First-principles data

compound  space group  case  functional  remark  result
SrCaGe(100) slab  P4/nmm, tetragonal  thickness t = 12.2 Å  r2SCAN meta-GGA  -  theoretical smallest direct gap 0.391 eV
cubic perovskite strontium metasilicate  -  gadolinium dopant on a strontium site (Gd_Sr), 1 of 8 replaced  r2SCAN meta-GGA  doubtful  net spin moment of the cell 7.065 μB; largest spin moment on one atom 6.564 μB